hexagonal InN(11-20)/cubic NaBr(100) heterointerface
functional: r2SCAN+rVV10 with HSE06 band edges
Ev(film) - Ev(substrate): 1.88 eV
Ec(film) - Ec(substrate): -2.78 eV

1L-WSe2 on a Pt(111) electrode
functional: r2SCAN+rVV10
unrelaxed work of adhesion: 0.931 J m-2
interfacial separation d_int: 2.63 Å
work function Φ of the contact: 5.86 eV
vacuum level shift on adding the 2D layer: -1.20 eV

Fd-3m ZnGa2O4(100) on C2/m Ga2O3(100)
functional: r2SCAN+rVV10 with HSE06 band edges
Ev(film) - Ev(substrate): -1.67 eV
Ec(film) - Ec(substrate): -1.41 eV

rhombohedral Bi(0001)/tetragonal YSi2(001) interface
functional: r2SCAN+rVV10
work per unit area to separate the interface into two free surfaces: 0.669 J m-2
closest atomic contact across the interface: 2.92 Å
contact potential: -0.327 eV

WSSe/PtSeS heterobilayer
functional: r2SCAN+rVV10 with HSE06 band edges
Ec(top layer) - Ec(bottom layer): 1.19 eV

I4/mcm TlInTe2(110) on R-3m Tl2O(0001)
functional: r2SCAN+rVV10 with HSE06 band edges
Ev(film) - Ev(substrate): 0.619 eV
Ec(film) - Ec(substrate): 0.568 eV

hexagonal BN(0001)/cubic CdTe(111)B heterointerface, coincidence cell 3
functional: r2SCAN+rVV10 with HSE06 band edges
Ev(film) - Ev(substrate): -2.43 eV
Ec(film) - Ec(substrate): 1.79 eV

film of orthorhombic ScGe2(010) on palmierite-type Ba3V2O8(01-12)
functional: r2SCAN+rVV10 with HSE06 band edges
remark: this method failed a lab check: a barrier's change between two metals on one substrate
n-SBH: 0.543 eV
p-SBH: 4.80 eV

fcc Cu(100)/TiO2(112) (I41/amd) interface
functional: r2SCAN+rVV10
closest atomic contact across the interface: 1.94 Å
interface dipole Δ: -0.839 eV

1L-PbI2 on a Ta(100) electrode
functional: r2SCAN+rVV10
remark: the sheet didn't stay whole
unrelaxed work of adhesion: 2.20 J m-2
interfacial separation d_int: 2.47 Å
work function Φ of the contact: 3.95 eV
vacuum level shift on adding the 2D layer: 0.696 eV

ZrSi on Ge(111)
functional: r²SCAN
interfacial energy γ: 0.262 J m-2

F-43m AgI(110) on F-43m BN(110)
functional: r2SCAN+rVV10 with HSE06 band edges
Ev(film) - Ev(substrate): 1.72 eV
Ec(film) - Ec(substrate): -1.80 eV

Cr/InAlAs2(110) metal-semiconductor junction
functional: r2SCAN with HSE06 band edges
remark: this method failed a lab check: a barrier's change between two contacts on one III–V crystal; this method failed a lab check: a barrier's change between two nitrides or other such compounds on Si or Ge
n-SBH: 0.223 eV
p-SBH: 1.14 eV

MoSeTe on MoSe2
functional: r2SCAN+rVV10 with HSE06 band edges
Ec(top layer) - Ec(bottom layer): 0.365 eV

Fm-3m Ag(110) on R-3m CuFeO2(01-12)
functional: r2SCAN+rVV10
remark: this method failed a lab check: work of separation
work per unit area to separate the interface into two free surfaces: 1.14 J m-2

film of β-Ta2N(10-10) on orthorhombic BaBr2(001)
functional: r2SCAN+rVV10 with HSE06 band edges
remark: this method failed a lab check: a barrier's change between two metals on one substrate
n-SBH: 1.17 eV
p-SBH: 4.03 eV

cubic CdTe(110)/cubic Li2AgSb(110) interface
functional: r2SCAN+rVV10
work per unit area to separate the interface into two free surfaces: 0.955 J m-2
closest atomic contact across the interface: 2.79 Å
interface dipole Δ: -0.0849 eV

Al0.5Zr0.5O1.07N0.46/GaN stack
functional: dielectric-dependent PBE0
remark: a learned potential made the glass
calculated forbidden gap width of the dielectric: 4.40 eV

cubic ScNiSb(110)/tetragonal CuInSe2(110) interface
functional: r2SCAN+rVV10
work per unit area to separate the interface into two free surfaces: 1.79 J m-2
closest atomic contact across the interface: 2.44 Å
interface dipole Δ: -0.367 eV

tetragonal K2HgO2(101)/tetragonal MgF2(100) heterointerface, coincidence cell 2
functional: r2SCAN+rVV10 with HSE06 band edges
Ev(film) - Ev(substrate): 4.47 eV
Ec(film) - Ec(substrate): -1.87 eV

film of monoclinic Nb2Se(001) on sillenite Bi12GeO20(110)
functional: r2SCAN+rVV10 with HSE06 band edges
remark: this method failed a lab check: a barrier's change between two metals on one substrate
n-SBH: 0.269 eV
p-SBH: 3.10 eV

R-3 Mo3Te4(10-11) on Pmc21 AlInN2(010) [wurtzite (10-10)]
functional: r2SCAN+rVV10
closest atomic contact across the interface: 2.15 Å
interface dipole Δ: 0.485 eV

LaOBr/HgI2 heterobilayer
functional: r2SCAN+rVV10 with HSE06 band edges
remark: this method failed a lab check: barrier for holes
Ev(bottom layer) - Ev(top layer): 1.43 eV

film of fcc Au(100) on tetragonal Cu2ZnGeSe4(001), coincidence cell 2
functional: r2SCAN+rVV10 with HSE06 band edges
remark: this method failed a lab check: a barrier's change between two metals on one substrate
n-SBH: 0.228 eV
p-SBH: 0.568 eV